Relaxed structures from a DFT study of Mn on Al's site at the Al core of the perfect 60° dislocation in AlAs (F-43m)

They can include metastable forms and reference structures, such as a clean host or a free molecule. Learned potentials proposed many of the starting structures, and made any amorphous part.

The defect in the dipole's cell (Al287As288Mn, charge -2, net moment 4 μB), relaxed in r2SCAN:
576
Lattice="18.933 -19.7561 -0.9002 22.6942 19.7561 0.4501 0 0 16.0645" pbc="T T T"
As 24.8 -0.435 -0.274
As 23.005 -3.711 -0.025
Al 18.327 -2.873 -0.032
Al 25.314 -2.866 -0.025
As 20.874 -6.995 0.144
Al 23.184 -6.172 0.113
As 16.087 -3.746 0.066
As 30.246 -3.455 0.093
As 20.666 -16.876 0.213
Al 23.036 -16.041 0.207
As 23.201 -13.572 0.23
Al 25.56 -12.776 0.238
As 25.611 -10.288 0.209
Al 20.936 -9.456 0.211
Al 27.953 -9.444 0.24
As 27.951 -6.939 0.166
Al 16.263 -6.19 0.218
Al 30.276 -5.968 0.214
Al 16.146 -16.047 0.274
As 16.294 -13.591 0.333
Al 18.593 -12.748 0.266
As 18.631 -10.29 0.265
Al 14.066 -9.49 0.392
As 14.007 -7.062 0.398
Al 11.623 -3.01 0.425
Mn 32.795 -2.743 0.427
As 11.119 -0.63 0.352
As 11.78 -10.302 0.521
Al 9.459 -6.377 0.629
As 40.49 -0.438 0.613
Al 36.066 0.445 0.628
As 7.139 -7.06 0.739
As 33.802 -0.391 0.677
As 9.45 -3.992 0.756
As 36.55 2.872 0.794
Al 5.164 -2.84 0.891
Al 34.482 7.04 0.91
Al 32.158 3.958 0.977
As 32.165 6.362 1.018
As 5.749 -0.426 1.085
Al 8.187 0.342 1.081
Al 1.222 0.442 1.056
As 8.856 2.76 1.131
Al 29.841 10.282 1.12
As 29.879 3.22 1.16
Al 11.36 3.47 1.244
As 11.333 6.016 1.225
Al 27.578 7.09 1.211
As 13.674 9.463 1.233
As 27.536 9.514 1.222
Al 30.359 0.835 1.255
As 25.328 6.179 1.311
Al 13.664 6.947 1.292
As 20.682 9.448 1.332
Al 16.022 10.294 1.305
Al 22.99 10.29 1.307
As 23.046 12.75 1.334
As 16.084 12.772 1.305
Al 18.44 13.579 1.349
Al 25.35 13.612 1.295
As 16.251 2.846 1.423
Al 25.478 3.726 1.364
As 18.414 6.153 1.367
Al 20.725 6.985 1.362
As 18.652 16.041 1.409
As 25.537 16.067 1.374
Al 21.021 16.884 1.416
As 14.414 -0.524 1.522
As 23.224 2.858 1.468
Al 18.564 3.687 1.455
Al 16.659 0.393 1.625
As 21.356 -0.438 1.715
As 28.279 -0.35 1.714
Al 23.626 0.416 1.703
As 19.511 -3.714 1.999
As 26.581 -3.656 2.031
Al 21.792 -2.878 1.957
Al 28.92 -2.751 2.028
As 24.392 -6.981 2.137
Al 19.7 -6.17 2.145
Al 14.914 -2.913 2.055
Al 19.55 -16.039 2.231
Al 22.05 -12.744 2.239
As 22.102 -10.276 2.221
Al 24.432 -9.456 2.208
As 17.418 -7.014 2.226
As 31.484 -6.868 2.249
Al 26.719 -6.131 2.151
As 17.226 -16.905 2.271
As 19.724 -13.577 2.267
As 29.126 -10.318 2.264
Al 17.486 -9.465 2.278
Al 15.182 -12.749 2.354
As 15.201 -10.307 2.386
Al 12.86 -6.267 2.423
Al 33.876 -6.092 2.413
As 12.737 -3.848 2.415
As 34.064 -3.642 2.46
Al 36.453 -2.873 2.53
Al 32.599 0.678 2.519
Al 10.627 -9.538 2.55
As 10.601 -7.133 2.612
Al 39.415 0.413 2.64
As 37.067 -0.448 2.65
Al 6.05 -6.215 2.77
Al 8.446 -3.104 2.801
Al 35.486 3.769 2.81
As 6.134 -3.78 2.876
As 33.201 3.042 2.936
As 35.585 6.203 2.896
As 9.015 -0.731 3.104
As 2.305 -0.409 3.059
Al 4.68 0.442 3.09
As 5.245 2.874 3.114
Al 7.677 3.632 3.136
Al 31.02 7.104 3.051
As 30.993 9.516 3.109
Al 28.769 3.92 3.185
As 7.789 6.124 3.152
As 28.723 6.335 3.213
Al 10.163 6.913 3.215
Al 26.409 10.322 3.244
Al 12.511 10.363 3.219
As 12.665 2.735 3.284
As 14.886 6.134 3.321
Al 24.18 7.004 3.323
As 17.194 9.448 3.32
As 24.127 9.458 3.308
Al 19.524 10.275 3.34
As 26.439 12.761 3.289
Al 13.131 0.27 3.43
As 26.602 2.909 3.394
Al 14.993 3.648 3.393
As 21.892 6.159 3.376
Al 17.219 6.973 3.362
As 19.593 12.74 3.353
Al 21.921 13.582 3.351
As 22.133 16.041 3.413
Al 24.468 16.916 3.397
As 19.771 2.859 3.486
Al 22.057 3.701 3.461
As 17.882 -0.439 3.679
As 24.842 -0.421 3.746
Al 20.154 0.411 3.684
Al 27.089 0.498 3.664
As 23.011 -3.704 3.997
Al 18.327 -2.873 3.985
Al 25.321 -2.859 3.994
Al 23.188 -6.167 4.13
As 16.086 -3.747 4.083
As 30.352 -3.418 4.119
As 20.669 -16.873 4.231
Al 23.039 -16.038 4.224
As 23.204 -13.568 4.246
As 25.62 -10.278 4.225
Al 20.935 -9.456 4.227
As 20.878 -6.992 4.161
As 27.971 -6.915 4.18
Al 16.262 -6.191 4.234
Al 30.313 -5.969 4.227
Al 16.119 -16.062 4.283
As 16.283 -13.602 4.348
Al 18.586 -12.754 4.281
Al 25.564 -12.769 4.254
As 18.63 -10.293 4.281
Al 27.964 -9.431 4.254
Al 14.063 -9.493 4.408
As 14.005 -7.064 4.414
Al 11.623 -3.01 4.442
Al 32.923 -2.753 4.421
As 11.12 -0.629 4.369
As 11.777 -10.308 4.537
Al 9.459 -6.378 4.645
As 40.502 -0.441 4.634
As 33.49 -0.318 4.609
Al 35.915 0.43 4.619
As 7.139 -7.06 4.756
As 9.45 -3.993 4.772
As 36.507 2.85 4.798
Al 5.165 -2.841 4.907
Al 34.481 7.032 4.924
Al 32.183 3.932 4.972
As 32.165 6.339 5.035
As 5.75 -0.427 5.101
Al 8.188 0.341 5.097
Al 1.23 0.445 5.075
As 8.856 2.76 5.147
Al 29.842 10.283 5.138
As 29.916 3.137 5.158
As 11.332 6.016 5.241
Al 27.575 7.096 5.229
As 13.673 9.463 5.246
As 27.536 9.518 5.242
Al 11.36 3.469 5.261
As 25.326 6.186 5.332
Al 13.664 6.945 5.307
As 20.684 9.447 5.348
Al 16.025 10.28 5.323
Al 22.991 10.288 5.324
As 23.048 12.748 5.35
As 16.093 12.757 5.318
Al 25.352 13.61 5.315
As 16.252 2.846 5.439
Al 25.464 3.736 5.396
As 18.414 6.153 5.383
Al 20.725 6.984 5.38
Al 18.448 13.574 5.365
As 18.675 16.036 5.425
As 25.538 16.065 5.391
Al 21.039 16.881 5.436
As 14.414 -0.524 5.538
As 23.217 2.858 5.487
Al 18.565 3.687 5.471
Al 16.658 0.393 5.642
As 21.363 -0.437 5.728
As 28.267 -0.369 5.738
Al 23.633 0.419 5.711
As 19.512 -3.713 6.016
As 26.622 -3.65 6.04
Al 21.794 -2.877 5.975
Al 30.248 0.923 6.036
Al 14.912 -2.914 6.071
Al 28.98 -2.765 6.072
Al 19.542 -16.04 6.242
As 22.105 -10.273 6.237
Al 24.436 -9.452 6.224
As 17.419 -7.014 6.242
As 24.401 -6.974 6.152
Al 19.7 -6.169 6.161
Al 26.732 -6.129 6.167
As 17.211 -16.905 6.28
As 19.721 -13.577 6.282
Al 22.05 -12.742 6.254
As 29.126 -10.317 6.28
Al 17.485 -9.465 6.294
As 31.483 -6.878 6.27
Al 15.183 -12.75 6.37
As 15.2 -10.308 6.402
Al 12.859 -6.269 6.439
Al 33.87 -6.123 6.411
As 12.736 -3.849 6.431
As 34.036 -3.641 6.46
Al 36.471 -2.866 6.527
Al 10.627 -9.541 6.567
As 10.6 -7.136 6.628
As 37.007 -0.435 6.623
Al 39.387 0.417 6.629
Al 32.662 0.681 6.734
Al 6.05 -6.217 6.787
Al 8.446 -3.105 6.817
Al 35.508 3.771 6.83
As 6.134 -3.782 6.892
As 35.585 6.204 6.914
As 33.218 3.056 6.96
As 9.015 -0.732 7.12
As 2.31 -0.409 7.076
Al 4.684 0.443 7.107
As 5.246 2.875 7.13
Al 31.028 7.098 7.067
As 30.994 9.51 7.124
Al 7.678 3.632 7.152
Al 28.783 3.914 7.185
As 7.789 6.125 7.168
As 28.731 6.325 7.219
Al 10.163 6.913 7.23
Al 12.512 10.349 7.235
As 12.665 2.734 7.3
As 14.885 6.133 7.336
Al 24.179 7.005 7.345
As 17.197 9.441 7.337
As 24.127 9.458 7.327
Al 26.411 10.315 7.268
As 26.441 12.755 7.309
Al 13.13 0.268 7.446
As 26.613 2.903 7.409
Al 14.992 3.647 7.409
As 21.893 6.157 7.394
Al 17.219 6.967 7.38
Al 19.526 10.271 7.356
As 19.596 12.736 7.369
Al 21.924 13.579 7.368
As 22.142 16.037 7.434
Al 24.474 16.917 7.414
As 19.771 2.858 7.503
Al 22.056 3.699 7.483
As 17.885 -0.439 7.694
Al 20.159 0.411 7.699
Al 27.061 0.484 7.709
As 24.826 -0.433 7.763
As 23.023 -3.705 8.008
Al 18.324 -2.873 8
Al 25.339 -2.867 8.01
Al 23.191 -6.168 8.146
As 16.084 -3.748 8.098
As 20.662 -16.873 8.243
Al 23.035 -16.038 8.238
As 25.621 -10.277 8.241
Al 20.937 -9.455 8.243
As 20.88 -6.992 8.176
As 27.974 -6.916 8.2
Al 16.261 -6.192 8.25
As 30.361 -3.423 8.163
Al 16.126 -16.061 8.305
As 23.203 -13.567 8.261
Al 18.587 -12.753 8.298
Al 25.564 -12.77 8.269
As 18.631 -10.292 8.297
Al 27.966 -9.433 8.272
Al 30.319 -5.984 8.256
As 16.285 -13.602 8.365
Al 14.062 -9.496 8.425
As 14.004 -7.066 8.43
As 11.119 -0.632 8.385
Al 11.622 -3.012 8.458
Al 32.916 -2.764 8.462
As 11.776 -10.312 8.554
As 40.478 -0.436 8.63
Al 9.457 -6.38 8.662
As 33.599 -0.368 8.706
Al 35.981 0.422 8.663
As 7.138 -7.065 8.773
As 9.448 -3.995 8.789
As 36.516 2.85 8.823
Al 5.169 -2.84 8.923
Al 34.481 7.029 8.944
Al 32.182 3.928 9.006
As 5.755 -0.426 9.117
Al 8.191 0.341 9.113
Al 1.218 0.445 9.081
As 32.164 6.334 9.055
As 8.858 2.76 9.162
As 29.914 3.124 9.174
Al 29.841 10.276 9.155
Al 11.361 3.469 9.276
As 11.333 6.016 9.256
As 25.329 6.179 9.35
Al 13.665 6.942 9.323
Al 27.589 7.064 9.255
As 13.674 9.46 9.263
As 27.541 9.493 9.26
Al 16.024 10.282 9.333
Al 22.99 10.287 9.341
As 16.09 12.766 9.328
Al 25.351 13.614 9.328
Al 25.478 3.73 9.421
As 18.414 6.148 9.399
Al 20.724 6.982 9.396
As 20.683 9.445 9.364
As 23.049 12.747 9.367
Al 18.45 13.572 9.377
As 18.661 16.037 9.434
As 25.543 16.067 9.407
Al 21.034 16.883 9.445
As 16.25 2.844 9.455
As 23.226 2.856 9.504
Al 18.563 3.683 9.488
As 14.413 -0.526 9.553
As 21.363 -0.438 9.744
Al 16.657 0.392 9.656
Al 23.635 0.416 9.739
As 28.273 -0.375 9.762
As 19.511 -3.714 10.028
Al 21.792 -2.879 9.985
Al 30.279 0.894 10.017
As 26.621 -3.654 10.06
Al 14.911 -2.915 10.087
Al 28.98 -2.771 10.12
Al 24.436 -9.453 10.241
As 24.4 -6.976 10.168
Al 19.699 -6.17 10.176
Al 26.732 -6.132 10.189
As 17.216 -16.905 10.3
Al 19.545 -16.039 10.26
As 19.723 -13.577 10.298
Al 22.05 -12.743 10.27
As 22.105 -10.274 10.253
As 29.125 -10.321 10.298
Al 17.485 -9.466 10.31
As 17.418 -7.015 10.257
As 31.483 -6.887 10.295
Al 15.183 -12.751 10.388
As 15.2 -10.309 10.418
Al 33.872 -6.137 10.435
As 12.735 -3.851 10.447
Al 12.858 -6.271 10.455
As 34.041 -3.661 10.47
Al 10.624 -9.544 10.584
As 10.599 -7.139 10.645
Al 36.476 -2.873 10.551
As 37.047 -0.447 10.66
Al 39.411 0.414 10.654
Al 6.05 -6.215 10.802
Al 8.446 -3.104 10.834
Al 32.673 0.672 10.769
As 6.134 -3.78 10.909
Al 35.507 3.769 10.857
As 35.585 6.201 10.933
As 33.218 3.051 10.989
As 9.016 -0.731 11.138
As 2.307 -0.408 11.081
Al 4.681 0.443 11.117
As 5.244 2.874 11.143
Al 31.026 7.089 11.091
As 30.992 9.503 11.141
Al 7.677 3.632 11.166
As 7.788 6.124 11.183
As 28.743 6.278 11.246
Al 10.162 6.91 11.246
As 12.664 2.733 11.316
Al 28.813 3.852 11.265
As 17.196 9.44 11.347
As 24.125 9.456 11.342
Al 12.512 10.343 11.255
Al 26.407 10.322 11.271
As 26.439 12.76 11.32
As 26.618 2.889 11.433
Al 14.992 3.646 11.425
As 14.885 6.132 11.353
As 21.891 6.157 11.409
Al 17.219 6.966 11.393
Al 24.177 7.002 11.361
Al 19.525 10.272 11.371
As 19.595 12.737 11.383
Al 21.923 13.58 11.381
As 22.14 16.039 11.442
Al 24.473 16.918 11.426
Al 13.132 0.268 11.462
As 19.771 2.858 11.518
Al 22.056 3.699 11.498
As 17.88 -0.441 11.708
Al 20.153 0.41 11.713
As 24.836 -0.434 11.783
Al 27.084 0.473 11.754
As 23.007 -3.709 12.018
Al 18.325 -2.874 12.015
Al 25.317 -2.872 12.022
As 16.085 -3.749 12.114
As 20.875 -6.995 12.191
As 27.971 -6.921 12.218
Al 23.185 -6.172 12.16
As 30.358 -3.431 12.191
As 20.669 -16.873 12.258
Al 16.126 -16.063 12.325
Al 23.039 -16.038 12.254
As 23.204 -13.568 12.277
Al 18.587 -12.754 12.314
Al 25.564 -12.771 12.286
As 18.629 -10.294 12.312
As 25.619 -10.28 12.257
Al 20.934 -9.458 12.259
Al 27.964 -9.436 12.29
Al 16.26 -6.193 12.265
Al 30.315 -5.981 12.28
As 16.285 -13.603 12.382
Al 14.06 -9.498 12.441
As 14.004 -7.067 12.446
As 11.121 -0.631 12.402
Al 11.623 -3.011 12.474
Al 32.943 -2.791 12.5
As 11.774 -10.316 12.57
As 40.508 -0.442 12.645
Al 9.458 -6.378 12.677
As 33.612 -0.386 12.726
Al 35.992 0.412 12.691
As 7.138 -7.06 12.787
As 9.45 -3.993 12.804
As 36.517 2.846 12.845
Al 5.164 -2.84 12.94
Al 32.161 3.906 13.039
Al 34.474 7.022 12.964
As 5.746 -0.425 13.132
Al 8.184 0.341 13.129
Al 1.234 0.444 13.096
As 32.159 6.319 13.074
As 8.855 2.759 13.178
Al 27.575 7.091 13.246
Al 29.84 10.282 13.167
As 29.935 3.019 13.252
Al 11.359 3.467 13.292
As 11.331 6.013 13.273
Al 13.664 6.941 13.341
As 13.673 9.457 13.283
As 27.535 9.514 13.261
Al 16.025 10.273 13.346
As 16.094 12.746 13.343
Al 25.35 13.613 13.344
Al 25.478 3.722 13.443
As 18.412 6.153 13.416
As 25.328 6.176 13.361
Al 20.724 6.984 13.413
As 20.682 9.448 13.381
Al 22.989 10.29 13.356
As 23.046 12.75 13.383
Al 18.447 13.571 13.394
As 25.536 16.067 13.423
As 16.251 2.845 13.471
As 23.222 2.856 13.517
Al 18.564 3.687 13.504
As 18.671 16.033 13.452
Al 21.038 16.881 13.459
As 14.415 -0.524 13.57
Al 16.659 0.393 13.673
Al 23.622 0.414 13.748
As 21.353 -0.44 13.755
As 28.289 -0.395 13.783
As 19.509 -3.715 14.045
Al 21.791 -2.88 14.003
As 26.572 -3.671 14.062
Al 14.914 -2.913 14.103
Al 28.916 -2.796 14.124
As 24.387 -6.987 14.183
Al 19.699 -6.171 14.192
Al 26.714 -6.143 14.202
As 17.227 -16.906 14.315
Al 19.55 -16.04 14.275
As 19.724 -13.578 14.314
Al 22.05 -12.746 14.286
As 22.1 -10.278 14.269
As 29.124 -10.322 14.315
Al 17.485 -9.466 14.326
Al 24.43 -9.461 14.256
As 17.417 -7.015 14.273
As 31.485 -6.881 14.314
Al 15.183 -12.751 14.404
As 15.2 -10.308 14.434
Al 33.88 -6.115 14.438
Al 12.86 -6.268 14.471
As 12.738 -3.849 14.463
As 34.056 -3.675 14.489
Al 30.233 0.87 14.458
Al 10.627 -9.538 14.598
Al 36.45 -2.88 14.559
As 10.602 -7.133 14.66
As 37.091 -0.458 14.667
Al 39.43 0.41 14.661
Al 6.05 -6.215 14.818
Al 8.446 -3.104 14.85
Al 32.755 0.628 14.83
As 6.133 -3.78 14.924
Al 35.501 3.766 14.879
As 35.586 6.2 14.949
As 33.212 3.044 15.014
As 2.303 -0.408 15.106
Al 4.679 0.443 15.138
Al 31.017 7.106 15.097
As 9.015 -0.731 15.152
As 5.244 2.874 15.161
Al 7.676 3.631 15.184
Al 28.789 3.942 15.214
As 7.788 6.123 15.2
As 28.717 6.352 15.24
As 30.993 9.518 15.153
As 12.665 2.734 15.332
Al 10.162 6.911 15.263
Al 26.41 10.318 15.289
Al 12.51 10.353 15.271
As 26.439 12.758 15.336
As 26.63 2.878 15.437
Al 14.993 3.648 15.442
As 14.885 6.134 15.37
As 21.893 6.158 15.424
Al 17.218 6.972 15.412
Al 24.18 7.005 15.372
As 17.193 9.447 15.37
As 24.126 9.458 15.356
Al 19.523 10.276 15.388
As 19.591 12.741 15.404
Al 21.919 13.583 15.4
Al 24.467 16.918 15.445
Al 13.131 0.269 15.478
As 19.77 2.859 15.534
Al 22.056 3.699 15.512
As 22.132 16.042 15.465
As 17.883 -0.439 15.726
Al 20.157 0.411 15.73
Al 27.058 0.434 15.739
